Task: estimate the two-component LDA result for orthorhombic PdNb$_2$ (Fmmm).
Answer: positron lifetime in the defect-free lattice 110 ps